Calculated properties

Crystal	Space group	Method	Result	experiment
CsCl-type TlI	Pm-3m	PBE0	formation energy -0.72 eV per atom	TlI (Cmcm): formation enthalpy = -0.644 eV/atom (298 K)
Ba2GdInTe5	Cmc21	vdW-DF3-opt2	spin moment of Gd 6.90 μB	-